First-principles data

## Mo2VTaTi2 (#44), 1 + 1 superlattice
PET-OMAD-S (machine-learned potential) results
formation enthalpy: 0.1 eV/atom

## Al2Ga2SiCO2 (#156), 1 + 1 superlattice
DFT (PBEsol) results
formation enthalpy: -0.6 eV/atom

## NiFeB2 (#26)
DFT (PBE) results
remark: doubtful: it includes the strain energy of another functional's geometry
formation enthalpy: -0.3 eV/atom

## NbZrN2 (#123)
PET-OMat-S (machine-learned potential) results
formation enthalpy: -1.4 eV/atom

## GaInSSe, free-standing 2D crystal
r2SCAN+D3(BJ) results
remark: doubtful: it includes the strain energy of another functional's geometry
formation enthalpy: -0.7 eV/atom

## NiPtCoFe (#47)
DFT-LDA results
remark: doubtful: it includes the strain energy of another functional's geometry
formation enthalpy: -0.1 eV/atom

## Ti3Ta3BSi2 (#189), 1 + 1 superlattice
DFT-LDA results
remark: doubtful: it includes the strain energy of another functional's geometry
formation enthalpy: -0.6 eV/atom

## MoReW6 (#47), 2 + 2 superlattice
optB86b-vdW results
remark: doubtful: it includes the strain energy of another functional's geometry
formation enthalpy: 0.1 eV/atom

## Cd2Zn2Se2TeS (P3m1), 1 + 1 superlattice
DFT (PBEsol) results
formation enthalpy: -0.5 eV/atom

## Y2Ca2RbCsTe6 (#38), 1 + 1 superlattice
revTPSS results
remark: doubtful: it includes the strain energy of another functional's geometry
formation enthalpy: -1.4 eV/atom

## FeMnB2 (Pmc21)
optB88-vdW results
remark: doubtful: it includes the strain energy of another functional's geometry
formation enthalpy: -0.4 eV/atom

## In2IBr (#38), 3 + 3 superlattice
DFT (PBEsol) results
formation enthalpy: -0.7 eV/atom